When the ligand transfer F* + SiHCl(CH3)2 → Cl* + SiHF(CH3)2, which hands Cl to a top Al atom (originally bonded to 4 F and 2 O) on glassy AlOF (1.39 nm² cell) is calculated with rev-vdW-DF2//r²SCAN+rVV10 (remark: not checked against measurements; one site of one small amorphous model; the starting site has a lower form), the energy of the most strongly bound state found (relative to the separated reactants) is -1.34 eV and the reaction energy (from the most strongly bound state found to the separated products) is 1.31 eV. We ran rev-vdW-DF2//r²SCAN+rVV10 on the ligand transfer F* + AlCl2(CH3) → Cl* + AlFCl(CH3), which hands Cl to a top Hf atom (originally bonded to 5 F and 3 O) on fluorinated m-HfO<sub>2</sub>(-111), F areal density 18.3 × 10¹⁴ cm⁻² (1.31 nm² cell) (remark: not checked against measurements; the starting site has a lower form; the surface is metastable, as it has a lower form) and found that its energy of the most strongly bound state found (relative to the separated reactants) is -1.29 eV.